First-principles data

formula; case; functional; remark; largest displacement from an ideal site [Å]
anatase TiO2 with 2 Nd for Ti and 1 O vacancy in 16 formula units; lowest arrangement found, stress-free, space group P1; r2SCAN+rVV10; "not checked against measurements; the anatase cell is partly reconstructed"; 1.59